First-principles data

a shorted capacitor of polar (Pca21) Hf0.5Zr0.5O2 (001) between W(110) electrodes, 8 cation planes thick, ordered alloy, bcc W strained to fit the film, abrupt single-domain model, polarization counted from cubic fluorite, polarized from bottom to top, with one added H atom between cation planes 4 and 5 from the bottom, one per 79 Å², neutral cell | PBEsol with a finer k-mesh on r²SCAN+rVV10 geometries (remark: not checked against measurements) | raw formation energy of an added H atom with respect to H2 at 0 K: 0.83 eV
orthorhombic (Pca2_1) Hf0.5Zr0.5O2(001) ferroelectric capacitor with Ti-terminated TiN(111) electrodes at zero bias, 8 cation planes thick, ordered alloy, rock-salt TiN strained to fit the film, abrupt single-domain model, polarization counted from cubic fluorite, polarized from bottom to top, with one added H atom between cation planes 3 and 4 from the bottom, one per 79 Å², neutral cell | PBEsol with a finer k-mesh on r²SCAN+rVV10 geometries (remark: not checked against measurements; the film became distorted at an interface) | raw formation energy of an added H atom with respect to H2 at 0 K: 1.73 eV